Simulation summary

| Formula | Case | Method | Remark | ω_harm [cm⁻¹] |
|---|---|---|---|---|
| hydroxylated (101) face of α-cristobalite SiO₂ with 4.9 OH nm⁻² present as single silanols | band of the O-H stretch of weakly hydrogen-bonded OH bonded to Si (one mode per cell) at the reacting site after the step O-H* + Hf(OMe)4 → O-Hf(OMe)3* + MeOH, computational cell 1.6 nm² in area | rev-vdW-DF2 | such values missed their lab check in r2SCAN+rVV10; the product may have lower forms | 3605 |
| silicon (100)-(2×1) surface with one NH₂ group and one hydrogen atom per dimer and the groups lined up on one side of the row | band of the N-H stretch of weakly hydrogen-bonded NH bonded to two Si (one mode per cell) at the reacting site after the step N-H* + SiMe3(NMe2) → N-SiMe3* + HNMe2, computational cell 1.2 nm² in area | GGA-PBEsol | the product may have lower forms | 3185 |